[strained cells' levels (r2SCAN, without spin-orbit coupling)] Mg2ZnSeS2 (space group Cmc21): deformation potential constant for holes = 1.9 eV
[r2SCAN meta-GGA] HfZn2Al (space group P4/mmm): bulk modulus K = 115 GPa